Calculated properties

Formula	Case	Method	Remark	Kinetic energy of the projectile (at 13.1 fs) [eV]	Kinetic energy of the projectile (at 15.2 fs) [eV]	Kinetic energy of the projectile (at 26 fs) [eV]	Kinetic energy of the projectile (at 41.7 fs) [eV]	Kinetic energy of the projectile (at 85.3 fs) [eV]	Kinetic energy of the projectile (at 179.6 fs) [eV]
clean m-HfO$_{2}$(-111)	one impact of a neutral 25 eV He atom, target at 0 K, bombarded at normal incidence, line of incidence 0.80 Å from O (1.2 Å below the surface) and 1.59 Å from Hf (1.2 Å below), depth zero at the highest host atom, negative on the vacuum side	r2SCAN molecular dynamics	the total energy wasn't well conserved; one trajectory, not a mean	17.74	19.05	4.94	9.61	2.61	0.46